Calculations on Ca$_2$Sn in Pnma with DFT (r2SCAN) yield a V/N of 31.9 Å³/atom.
With r²SCAN+rVV10, we obtain for CuTe in P42/mnm a shear modulus of elasticity of 31 GPa and an elastic modulus of 80 GPa.
With DD-RSH-CAM with spin-orbit coupling, we obtain for CsBiS2 in R-3m a computed band gap of 1.69 eV. As measured, CsBiS2 (β, CsSbS2 type, P21/c) has a band gap of 1.43 eV.
Calculations on Li8Sb2O9 in P-1 with hybrid DFT (HSE06) yield a computed band gap of 4.26 eV.
With DFT (r2SCAN), we obtain for K$_2$W$_3$Mo$_3$Se$_6$ in P321 a V/N of 24.7 Å³/atom.
With DFT (r2SCAN), we obtain for Fe9Co4Si3 in Fm-3m a V/N of 11.1 Å³/atom.
With DFT (r2SCAN), we obtain for Na$_2$SnTeO$_6$ in P2$_1$/c a computed min. direct gap of 2.07 eV.
With GW (G₀W₀@r²SCAN), we obtain for K$_2$PtS$_2$ in Immm a computed band gap of 2.77 eV.
Calculations on Na$_6$Cu$_9$(PO$_4$)$_8$ in P$\bar{1}$ with DFT (r2SCAN) yield a mean binding energy of sodium in the compound of 4.65 eV/atom, a ΔV/V$_0$ on Na insertion (V$_0$ = volume of the Na-free host) of 7.7 %, a mean deinsertion voltage from the starting composition to the Na-free host of 4.65 V, an energy above the convex hull of competing phases for the host emptied of all sodium of 87 meV/atom and an E$_{hull}$ after complete Na extraction of 87 meV/atom.
With r²SCAN+rVV10, we obtain for PtS2O7 in Pnc2 a V/N of 16.7 Å³/atom.
With DFT (PBE), we obtain for La$_3$Ti$_4$O$_{12}$ in Pm a total magnetic moment per atom of 0.00 μB per atom.
Calculations on SrRe$_2$Ge$_2$ in I4/mmm with DFT (r2SCAN) yield a largest atom-resolved magnetic moment of 0.21 Bohr magnetons, a magnetisation μ$_{0M}$ of 0.07 T, an absolute DOS spin polarization at E$_F$ of 14 % and a ferromagnetic stabilization energy relative to the lowest competing magnetic order of 1 meV per magnetic atom.
Calculations on trirutile-type Li2MoF6 in P42/mnm with r²SCAN+U yield a crystallographic density D$_x$ of 3.74 g/cm^3 and a formation energy with respect to competing phases of -41 meV/atom.
With r²SCAN+U, we obtain for Cs2Fe2TiO5 in P-421m a largest atom-resolved magnetic moment of 3.22 Bohr magnetons, a magnetisation μ$_{0M}$ of 0.00 T and a ferromagnetic stabilization energy relative to the lowest competing magnetic order of -44 meV per magnetic atom.
Calculations on Cs$_2$KP in P6$_3$/mmc with r²SCAN+rVV10 yield a static dielectric constant of 12.4.
Calculations on Cs$_3$Co$_2$Fe$_2$O$_8$ in P2 with r²SCAN+U yield a largest atom-resolved magnetic moment of 3.56 Bohr magnetons, a magnetisation μ$_{0M}$ of 0.04 T and a ferromagnetic stabilization energy relative to the lowest competing magnetic order of -472 meV per magnetic atom.
With DFT (r2SCAN), we obtain for Li$_4$RhAlGe$_2$ in P$\bar{4}$m2 a bulk elastic modulus of 71 GPa.
With r²SCAN+rVV10, we obtain for KPS$_3$ in R3m a V/N of 27.9 Å³/atom.
With hybrid DFT (HSE06), we obtain for Tl2AgCuTe2 in P21/m, monoclinic a computed band gap of 0.72 eV.
Calculations on Na2S2O7 in C2 with DFT (r2SCAN) yield a crystallographic density D$_x$ of 2.23 g/cm^3 and a cohesive energy E$_c$ of 4.24 eV/atom. Experimentally, Na2S2O7 (P-1) has a density of 2.66 g/cm³ (298 K).
Calculations on Pt7Ga3 in Pmc21 with DFT (PBE) yield a total magnetic moment per atom of 0.00 μB per atom.
Calculations on FeVOF$_5$ in P2$_1$ with DFT (PBE) yield a largest atom-resolved magnetic moment of 3.67 Bohr magnetons, a magnetisation μ$_{0M}$ of 0.41 T, an absolute DOS spin polarization at E$_F$ of 100 % and a ferromagnetic stabilization energy relative to the lowest competing magnetic order of 44.5 meV per magnetic atom.
With DFT (r2SCAN), we obtain for YBiAl$_2$O$_6$ in Pmc2$_1$ a crystallographic density D$_x$ of 7.08 g/cm^3, a formation energy with respect to competing phases of 50 meV/atom and a cohesive energy E$_c$ of 6.00 eV/atom.
Calculations on NaF$_2$ in P$\bar{1}$ with r²SCAN+rVV10 yield a computed min. direct gap of 2.89 eV.
Calculations on CsBa$_2$I$_5$ in P2$_1$/c with r²SCAN+rVV10 yield a ΔE for release of solid I of 3.18 eV per I atom and a first-stage gravimetric iodine release capacity of 48.7 %.
Calculations on Fe$_3$GaAs in P$\bar{6}$m2 with DFT (r2SCAN) yield a crystallographic density D$_x$ of 7.42 g/cm^3, a formation energy with respect to competing phases of 119 meV/atom, a cohesive energy E$_c$ of 4.01 eV/atom and a density of states at the Fermi energy of 0.50 per eV per atom.
Calculations on Co2FeSb in Fm-3m with DFT (r2SCAN) yield a V/N of 13.4 Å³/atom.
With DFT (PBEsol), we obtain for Sc$_3$Mn$_2$P$_3$ in P4/nmm a crystallographic density D$_x$ of 4.58 g/cm^3 and a density of states at the Fermi energy of 0.63 per eV per atom.
With DFT (PBE), we obtain for Ti$_3$Sb in I4/mcm an enthalpy of formation of -0.33 eV/atom.
With DFT (r2SCAN), we obtain for BaRu$_2$Si$_2$ in P6$_2$22 an enthalpy of formation of -0.70 eV/atom.
Calculations on BiPdO3 in Cmcm with r²SCAN+rVV10 yield a crystallographic density D$_x$ of 9.65 g/cm^3, a formation energy with respect to competing phases of 122 meV/atom, a cohesive energy E$_c$ of 3.99 eV/atom and a density of states at the Fermi energy of 0.28 per eV per atom.
With hybrid DFT (HSE06), we obtain for Li$_7$O$_2$F$_3$ in P3m1 a computed min. direct gap of 6.14 eV.